DFT results

1. MgMo2O2(PO4)2(01-1) (P1, #1): r2SCAN+U surface formation energy 0.78 J m⁻²